crystal; system; method; remark; C_Q (e²qQ/h) of ¹⁷O [MHz]
amorphous InGaO_x (In/Ga = 3/1); "O atom (bonded to 4 In; 2.45 Å from the defect) at interstitial H (charge +1; as a hydroxyl; nearest metals Ga at 2.2 Å, In at 2.6 Å, In at 2.6 Å, In at 2.7 Å and In at 2.7 Å)"; HSE06 on r²SCAN geometries; "such values missed their lab check; a learned potential made the glass; the sign means little, as η is near 1"; -2.27
amorphous GaZnO_x (Ga/Zn = 1/5); "O atom (bonded to 4 Zn; 2.87 Å from the defect) at interstitial H (charge -1; as H on metal; nearest metals Zn at 1.6 Å, Zn at 1.7 Å, Zn at 2.7 Å, Zn at 2.9 Å and Zn at 3.0 Å)"; LAK on r²SCAN geometries; "such values missed their lab check; a learned potential made the glass; usually not the lowest form at this charge; includes a lasting rearrangement of the glass"; -1.79